Computed values

## clean Si(001) 2×1 surface, four-dimer cell, reaction AsH3(g) → AsH2* + H* (dissociative adsorption) at the two atoms of one dimer (bare Si and bare Si), in-plane supercell area 1.18 nm²
r²SCAN+rVV10 results
remark: not checked against measurements
adsorption energy before reaction (negative if bound): -1.00 eV
reaction energy (from the separated reactants to the product): -2.54 eV

## α-cristobalite SiO2(101) with 4.9 single silanols per nm², reaction OH* + MeSO3H → O3SMe* + H2O (surface group's replacement), 1.63 nm² cell
HSE06-D3(BJ)//r²SCAN+rVV10 results
remark: not checked against measurements
adsorption energy before reaction (negative if bound): -1.10 eV
reaction energy (from the separated reactants to the separated products): -0.39 eV
reaction energy (from the separated reactants to the separated products, at the best site found): -0.43 eV
reaction energy (from the separated reactants to the adsorbed products, before desorption): -0.92 eV
desorption energy of the gaseous product: 0.53 eV